{"formula": "Ta4NbW", "sg": "C2/m", "case": "ε_biax = +0.8% in the (010) plane", "xc": "HSE06 hybrid DFT", "DOS near E_F (about ±0.2 eV) [states/eV per atom]": 0.908, "ΔE vs. the undeformed cell [meV atom⁻¹]": 2.305, "mean in-plane stress σ_∥ (positive = tensile) [GPa]": 2.732}
{"formula": "CaSn2Sb", "sg": "P4/mmm", "case": "ε_biax = -1.5% in the (001) plane", "xc": "r2SCAN meta-GGA", "DOS near E_F (about ±0.2 eV) [states/eV per atom]": 0.482, "mean in-plane stress σ_∥ (positive = tensile) [GPa]": -1.391}